First-principles data

According to RPA@r²SCAN, hcp Pd (space group P63/mmc, no. 194) has an energy relative to bcc of 10.54 meV per atom.

According to vdW-DF3-opt2, Xe (space group P63/mmc, no. 194) has an energy relative to bcc of -9.32 meV per atom.